HSE06 run on tetragonal GdMgAlSiN4 (I-4, no. 82) (remark: the magnetic order is undecided) finished: maximum atomic magnetic moment μ_max = 6.90 μB, μ0M = 0.00 T, magnetic energy difference ΔE = E_other − EFM (lowest-energy other order) = 0.0 meV per magnetic atom
r2SCAN run on LiYCo12Ni8AlB6 (F-43m) finished: compression modulus = 207 GPa